Simulation summary

| crystal | method | E − E_start [eV] |
|---|---|---|
| Si: the Si(001) surface with 1 Ga and 3 H added, structure e6d8ba | r²SCAN | -1.06 |